Simulation summary

ordered Ga$_{0.5}$Al$_{0.5}$As (space group P$\bar{4}$m2), lattice parameters set to GaAlP$_2$ values
functional: PBEsol
average nearest-neighbor distance: 2.362 Å
average distance from the As site to its 4 nearest neighbors: 2.362 Å

WC-type niobium nitride, (11$\bar{2}$0) in-plane biaxial strain of +2%, no out-of-plane cell relaxation
functional: PBEsol
average nearest-neighbor distance: 2.242 Å
shortest N–X distance (X in the first shell): 2.242 Å
longest center-to-vertex distance in the N coordination polyhedron: 2.258 Å

pyrite-type ruthenium disulfide, lattice parameters set to CuS$_2$ values
functional: PBEsol
average nearest-neighbor distance: 2.297 Å
average distance from the Ru site to its 6 nearest neighbors: 2.389 Å

body-centered cubic sodium, shear strain of +2.25% between the [110] and [001] directions
functional: PBEsol
remark: doubtful
average nearest-neighbor distance: 3.575 Å
shortest Na–X distance (X in the first shell): 3.575 Å
longest center-to-vertex distance in the Na coordination polyhedron: 3.652 Å

N$_3$Ta$_2$V (space group P$\bar{6}$m2), lattice parameters set to Ta$_2$NbN$_3$ values
functional: PBEsol
average nearest-neighbor distance: 2.203 Å
average distance from the V site to its 6 nearest neighbors: 2.161 Å

alpha-tantalum hemicarbide (space group P$\bar{3}$m1), +3% axial strain along [0001] at fixed cross-section
functional: PBEsol
average nearest-neighbor distance: 2.192 Å
shortest Ta–X distance (X in the first shell): 2.192 Å
longest center-to-vertex distance in the Ta coordination polyhedron: 2.192 Å

L12 Rh$_3$Ti, lattice parameters set to HfRh$_3$ values
functional: PBEsol
average nearest-neighbor distance: 2.750 Å
average distance from the Ti site to its 12 nearest neighbors: 2.750 Å

HfZr2CN2 (space group P-3m1), on the lattice of HfNb2CN2
functional: PBEsol
average nearest-neighbor distance: 2.205 Å
average distance from the Zr site to its 6 nearest neighbors: 2.245 Å